Ba2TiOF6 in Cc
functional: r²SCAN
root-mean-square displacement of barium atoms along a at 298 K: 0.094 Å
b-axis RMS displacement of Ba at 298 K: 0.096 Å
root-mean-square displacement of barium along the c axis at 298 K: 0.090 Å
root-mean-square displacement of titanium atoms along a at 298 K: 0.082 Å
b-axis RMS displacement of Ti at 298 K: 0.084 Å
root-mean-square displacement of titanium along the c axis at 298 K: 0.074 Å

Na2Ni(SeO4)2·2H2O in P-1
functional: r²SCAN+U
root-mean-square displacement of oxygen atoms along a at 298 K: 0.112 Å
b-axis RMS displacement of O at 298 K: 0.115 Å
root-mean-square displacement of oxygen along the c axis at 298 K: 0.114 Å

CsRb2PdF5 in P4/mbm
functional: r²SCAN
root-mean-square displacement of fluorine along the c axis at 298 K: 0.170 Å
root mean square atomic displacement (F, ⊥ c, 298 K): 0.165 Å

FrCmCl4 in P-1
functional: r²SCAN+rVV10
root-mean-square displacement of chlorine atoms along a at 298 K: 0.169 Å
b-axis RMS displacement of Cl at 298 K: 0.151 Å
root-mean-square displacement of chlorine along the c axis at 298 K: 0.147 Å

Mg2Rh5GaB2 in P4/mbm
functional: r²SCAN
root-mean-square displacement of boron along the c axis at 298 K: 0.067 Å
root mean square atomic displacement (B, ⊥ c, 298 K): 0.078 Å

BaLaBiNiO6 in P1
functional: r²SCAN+U
root-mean-square displacement of barium atoms along a at 298 K: 0.079 Å
b-axis RMS displacement of Ba at 298 K: 0.079 Å
root-mean-square displacement of barium along the c axis at 298 K: 0.078 Å
root-mean-square displacement of lanthanum atoms along a at 298 K: 0.085 Å
b-axis RMS displacement of La at 298 K: 0.087 Å
root-mean-square displacement of lanthanum along the c axis at 298 K: 0.087 Å

ZnInCrS4 in Imma
functional: r²SCAN
root-mean-square displacement of zinc atoms along a at 298 K: 0.093 Å
b-axis RMS displacement of Zn at 298 K: 0.102 Å
root-mean-square displacement of zinc along the c axis at 298 K: 0.095 Å
root-mean-square displacement of indium atoms along a at 298 K: 0.098 Å
b-axis RMS displacement of In at 298 K: 0.087 Å
root-mean-square displacement of indium along the c axis at 298 K: 0.096 Å

GaAlTeO6 in P4_2nm
functional: r²SCAN
root-mean-square displacement of oxygen along the c axis at 298 K: 0.058 Å
root mean square atomic displacement (O, ⊥ c, 298 K): 0.068 Å

NbCoB2 in Pnma
functional: r²SCAN
root-mean-square displacement of niobium atoms along a at 298 K: 0.053 Å
b-axis RMS displacement of Nb at 298 K: 0.047 Å
root-mean-square displacement of niobium along the c axis at 298 K: 0.050 Å
root-mean-square displacement of cobalt atoms along a at 298 K: 0.051 Å
b-axis RMS displacement of Co at 298 K: 0.066 Å
root-mean-square displacement of cobalt along the c axis at 298 K: 0.052 Å

Sn3O4 in Pbam
functional: r²SCAN
root-mean-square displacement of tin atoms along a at 298 K: 0.107 Å
b-axis RMS displacement of Sn at 298 K: 0.090 Å
root-mean-square displacement of tin along the c axis at 298 K: 0.083 Å
root-mean-square displacement of oxygen atoms along a at 298 K: 0.110 Å
b-axis RMS displacement of O at 298 K: 0.105 Å
root-mean-square displacement of oxygen along the c axis at 298 K: 0.086 Å

Y2O2Te in Fddd
functional: r²SCAN
root-mean-square displacement of yttrium atoms along a at 298 K: 0.087 Å
b-axis RMS displacement of Y at 298 K: 0.074 Å
root-mean-square displacement of yttrium along the c axis at 298 K: 0.077 Å
root-mean-square displacement of oxygen atoms along a at 298 K: 0.084 Å
b-axis RMS displacement of O at 298 K: 0.082 Å
root-mean-square displacement of oxygen along the c axis at 298 K: 0.081 Å

Na3DyCl6 in P2_1/c
functional: r²SCAN+rVV10
root-mean-square displacement of sodium atoms along a at 298 K: 0.183 Å
b-axis RMS displacement of Na at 298 K: 0.155 Å
root-mean-square displacement of sodium along the c axis at 298 K: 0.222 Å
root-mean-square displacement of dysprosium atoms along a at 298 K: 0.130 Å
b-axis RMS displacement of Dy at 298 K: 0.119 Å
root-mean-square displacement of dysprosium along the c axis at 298 K: 0.130 Å

ZrSnO4 in Cmmm
functional: r²SCAN
root-mean-square displacement of zirconium atoms along a at 298 K: 0.071 Å
b-axis RMS displacement of Zr at 298 K: 0.061 Å
root-mean-square displacement of zirconium along the c axis at 298 K: 0.051 Å
root-mean-square displacement of tin atoms along a at 298 K: 0.055 Å
b-axis RMS displacement of Sn at 298 K: 0.062 Å
root-mean-square displacement of tin along the c axis at 298 K: 0.049 Å

KFeBr3 in Pnma
functional: r²SCAN+U+rVV10
root-mean-square displacement of bromine atoms along a at 298 K: 0.132 Å
b-axis RMS displacement of Br at 298 K: 0.125 Å
root-mean-square displacement of bromine along the c axis at 298 K: 0.126 Å

Ba5Nb3O3F20 in P6_3/m
functional: r²SCAN
root-mean-square displacement of barium along the c axis at 298 K: 0.106 Å
root mean square atomic displacement (Ba, ⊥ c, 298 K): 0.105 Å
root-mean-square displacement of niobium along the c axis at 298 K: 0.093 Å
root mean square atomic displacement (Nb, ⊥ c, 298 K): 0.085 Å
root-mean-square displacement of oxygen along the c axis at 298 K: 0.157 Å
root mean square atomic displacement (O, ⊥ c, 298 K): 0.102 Å

Sr3SiP4 in Pnma
functional: r²SCAN
root-mean-square displacement of strontium atoms along a at 298 K: 0.102 Å
b-axis RMS displacement of Sr at 298 K: 0.094 Å
root-mean-square displacement of strontium along the c axis at 298 K: 0.109 Å
root-mean-square displacement of silicon atoms along a at 298 K: 0.086 Å
b-axis RMS displacement of Si at 298 K: 0.090 Å
root-mean-square displacement of silicon along the c axis at 298 K: 0.087 Å